[DFT (PBE)] LaFe3CoB (lanthanum iron cobalt boride) (space group P6/mmm, hexagonal): volume = 13.6 A^3/atom
[SevenNet-l3i5+D3(BJ) (machine-learned potential)] MgZn2O3 (magnesium zinc oxide) (space group Cmc21, orthorhombic), Cmc21 chemical order, 44% hetero-pairs: formation energy per atom = -1.87 eV/atom
[r2SCAN meta-GGA] NbTi2TaSi4 (niobium titanium tantalum silicide) (space group Pmmm, orthorhombic), pressure: 16 GPa: volume = 13.9 A^3/atom
[DFT-LDA] Ni6GaSi (nickel gallium silicide) (space group P4/mmm, tetragonal), ε_[110] = -1%, uniaxial: unit-cell edge length a = 3.446 Å, cell length c = 6.963 Å, ρ = 9.037 g/cm³, mean distance to the closest neighbouring atom = 2.416 Å, minimum first-shell distance around Ga = 2.424 Å, distance from gallium to the furthest atom in its first coordination sphere = 2.486 Å
[PBE+D3(BJ)] Mo2S3Te (space group Imm2, orthorhombic), (010) plane strained biaxially by +2.25%: volume = 19.7 A^3/atom
[DFT (PBE)] Pd-Au compound PdAu (space group Imm2, orthorhombic): energy relative to the P4/nmm ordering = -24.67 meV/atom
[DFT (PBE)] In3NTe3 (space group P-62m, hexagonal): D(E) averaged from about 0.2 eV below to about 0.2 eV above EF = 0.595 states/eV per atom
[PET-OMat-S (machine-learned potential)] GaAlAs2 (gallium aluminum arsenide) (space group P3m1, trigonal): second-order elastic constant C44 = 33.33 GPa, νH = 0.242, hardness (Vickers, empirical estimate) = 5.947 GPa, longitudinal sound speed in the polycrystalline material = 5.171 km s⁻¹, polycrystalline transverse sound velocity = 3.018 km s⁻¹, ΘD (elastic) = 347.1 K
[DFT (PBE)] Sc2In3GaN6 (space group P4mm) (remark: doubtful: the gap is so narrow that the bands may be crossed or inverted): theoretical E_gap = 0.06 eV
[DFT (PBEsol)] SnGe3Te4 (space group C2/m, monoclinic), ε_[001] = +1.6%, uniaxial: unit-cell edge length a = 14.00 Å, lattice parameter b = 4.210 Å, cell length c = 7.468 Å, ρ = 6.509 g/cm³, mean distance to the closest neighbouring atom = 2.952 Å, minimum first-shell distance around Ge = 2.924 Å
[PET-OMAD-S (machine-learned potential)] In2GaN3 (indium gallium nitride) (space group P-3m1, trigonal): volume = 11.5 A^3/atom
[HSE06@PBE] In4S5Se (space group C2, monoclinic), uniaxial [100] strain of +1%, laterally clamped (remark: doubtful: the step to a band edge, which was taken from another method's bands, may not hold here): theoretical minimum direct band gap = 1.315 eV